Neutral Ag(i) in monoclinic AgKCl3 (space group C2/c, No. 15) (30-atom supercell, referenced to the pure elements) was studied in vdW-DF (remark: doubtful: it includes the strain energy of another functional's geometry), where its formation energy E_f equals -0.43 eV.